Within HSE06 on r2SCAN geometries, a Ga atom (bonded to 4 O; 3.42 Å from the defect) at an O vacancy (charge +2; the missing O was bonded to 1 In and 3 Zn; nearest metals Zn at 2.0 Å, Zn at 2.1 Å, In at 2.3 Å, Zn at 2.6 Å and In at 3.2 Å) in amorphous InGaZnO4 (remark: such values missed their lab check; a learned potential made the glass) is found to have a ⁷¹Ga QCC (C_Q) of -19.5 MHz.